Computed values

Formula  Case  Theory  Remark  Result
gaseous CrO2(OH)(OiPr)  name: hydroxo(isopropoxo)dioxochromium  G0W0@ωB97X-D3(BJ)//ωB97X-D3(BJ)  not checked against measurements  binding energy of occupied level 19 (counted from the highest, with levels of like energy grouped) 23.0 eV; binding energy of occupied level 20 (counted from the highest, with levels of like energy grouped) 25.0 eV; binding energy of occupied level 21 (counted from the highest, with levels of like energy grouped) 28.8 eV; binding energy of occupied level 22 (counted from the highest, with levels of like energy grouped) 31.0 eV
gaseous Pt(CO)3(py)  name: tricarbonyl(pyridine)platinum  G0W0@ωB97X-D3(BJ)//ωB97X-D3(BJ)  not checked against measurements  binding energy of occupied level 19 (counted from the highest, with levels of like energy grouped) 21.1 eV; binding energy of occupied level 20 (counted from the highest, with levels of like energy grouped) 24.8 eV; binding energy of occupied level 21 (counted from the highest, with levels of like energy grouped) 25.8 eV; binding energy of occupied level 22 (counted from the highest, with levels of like energy grouped) 29.6 eV; binding energy of occupied level 23 (counted from the highest, with levels of like energy grouped) 34.4 eV
gaseous Mo(MeCp)  name: (methylcyclopentadienyl)molybdenum  G0W0@ωB97X-D3(BJ)//ωB97X-D3(BJ)  not checked against measurements  binding energy of occupied level 19 (counted from the highest, with levels of like energy grouped) 21.1 eV; binding energy of occupied level 20 (counted from the highest, with levels of like energy grouped) 22.1 eV; binding energy of occupied level 21 (counted from the highest, with levels of like energy grouped) 23.6 eV; binding energy of occupied level 22 (counted from the highest, with levels of like energy grouped) 26.6 eV
gaseous Rh(acac)2  name: bis(acetylacetonato)rhodium  G0W0@ωB97X-D3(BJ)//ωB97X-D3(BJ)  not checked against measurements  binding energy of occupied level 19 (counted from the highest, with levels of like energy grouped) 14.2 eV; binding energy of occupied level 20 (counted from the highest, with levels of like energy grouped) 14.4 eV; binding energy of occupied level 21 (counted from the highest, with levels of like energy grouped) 15.0 eV; binding energy of occupied level 22 (counted from the highest, with levels of like energy grouped) 16.0 eV; binding energy of occupied level 23 (counted from the highest, with levels of like energy grouped) 16.4 eV; binding energy of occupied level 24 (counted from the highest, with levels of like energy grouped) 16.6 eV